DFT results

hydrogen-passivated Si(100)-2×1 surface with one H bonded to each dimer Si atom, reaction Si-H* + Zr(NEtMe)4 → Si-NEtMe* + ZrH(NEtMe)3 (ligand's swap with surface hydrogen), slab area 1.18 nm² per cell by r2SCAN+rVV10 (remark: crowded by its periodic images; the saddle covers only part of the step) -> TS bond length of the new Si-N bond 2.44 angstrom, TS bond length of the new Zr-H bond 2.22 angstrom, TS bond length of the scissile Si-H bond 1.51 angstrom, TS bond length of the scissile Zr-N bond 2.19 angstrom